compound; space group; functional; center of gravity of the occupied Co d-projected DOS [eV]
Co4Ge2P7S3; P1; r2SCAN meta-GGA; -2.65
FeSi-type cobalt monogermanide; -; r2SCAN meta-GGA; -1.83
MoCoB; Pnma, no. 62; r2SCAN+rVV10; -2.40